Simulation summary

With LDA, we obtain for HgHf₂Ti [P4/mmm] a formation energy per atom of -0.14 eV/atom. Calculations on Fr₂NaBiH₂F₄ [I4/mmm] with r2SCAN yield a formation energy per atom of -1.86 eV/atom.